DFT results

| compound | symmetry | case | theory | density of states within about 0.4 eV of the Fermi level [states/eV per atom] |
|---|---|---|---|---|
| NbAsP | C2/m, #12 | - | r²SCAN | 0.133 |
| Ni3Cu3Sn2 | Pm, #6 | Cd substitutional on Sn (Cd(Sn)) (site 2 of 2), 12.5% Cd | rVV10 | 0.527 |